Calculated properties

* cadmium germanium nitride (I-42d): hybrid DFT (HSE06) formation energy 0.02 eV/atom
* Zr4CN3 (R-3m): DFT (r2SCAN) formation energy -1.73 eV/atom
* Ca2ZnMnO5 (Ima2): SCAN formation energy -2.54 eV/atom
* LiLa2FeO6 (I-42m): r2SCAN+U formation energy -2.51 eV/atom
* CdGaAlGeP4 (I-4): DFT (r2SCAN) formation energy -0.37 eV/atom
* GaTiW3Si8N16 (P-6m2): DFT (r2SCAN) formation energy -1.04 eV/atom
* LiMgMnIn12Ga2As16 (Fmm2): r2SCAN+rVV10 formation energy -0.38 eV/atom
* Zr3HgPbB4Bi (P3m1): DFT (r2SCAN) formation energy -0.66 eV/atom
* Hf3Hg2B5 (P-3m1): DFT (r2SCAN) formation energy -0.79 eV/atom
* strontium peroxide (I4/mmm): MS2 formation energy -2.01 eV/atom; vs experiment: formation enthalpy = -153.6 kcal/mol (298 K)
* Na2Lu4Si7CP2N16 (Cm): DFT (r2SCAN) formation energy -1.29 eV/atom
* Zr4V4Ge3Si (Pmmn): DFT (r2SCAN) formation energy -0.77 eV/atom
* Fe8BeBAs4 (I422): DFT (r2SCAN) formation energy -0.10 eV/atom
* Sc2HfO4S (R-3m): DFT (r2SCAN) formation energy -3.47 eV/atom
* calcium magnesium oxide (R-3m): DFT (r2SCAN) formation energy -3.02 eV/atom
* Cs4(SO4)Te (Pmc21): hybrid DFT (HSE06) formation energy -1.69 eV/atom
* Ni3Ga2GeSi3 (Cmce): DFT (r2SCAN) formation energy -0.28 eV/atom
* HfB2O5 (P2_1/c): DFT (PBEsol) formation energy -2.90 eV/atom
* CsBaTa2O6F (P4/mmm): DFT (r2SCAN) formation energy -3.23 eV/atom
* Pa2U2Hf5P10 (P-1): DFT (r2SCAN) formation energy -1.36 eV/atom
* Cu2C3Se2 (P2_1/m): DFT (r2SCAN) formation energy -0.03 eV/atom
* ZnGa2SeS3 (Pnma): HSE06+D3 formation energy -0.79 eV/atom
* Ta4GaC2 (Cmcm): DFT (r2SCAN) formation energy -0.57 eV/atom
* AgAlGe2Se4 (P2_1/c): r2SCAN+rVV10 formation energy -0.41 eV/atom
* Bi2MoO5Cl2 (P2/c): r2SCAN+rVV10 formation energy -1.68 eV/atom
* HfSnO3 (R-3): hybrid DFT (HSE06) formation energy -2.59 eV/atom
* Cu16Zn8Sn8OTe7Se24 (P1): HSEsol formation energy -0.47 eV/atom
* SrIr2 (P63/mmc): DFT (r2SCAN) formation energy -0.32 eV/atom
* BaHfSb2 (R-3m): r2SCAN+rVV10 formation energy -0.93 eV/atom
* NaHf2TaN4 (P6_3/mmc): DFT (r2SCAN) formation energy -1.55 eV/atom
* Al2SbAs (P-4m2): r2SCAN+rVV10 formation energy -0.39 eV/atom
* Ba2NiHfO6 (P-3m1): r2SCAN+U formation energy -2.64 eV/atom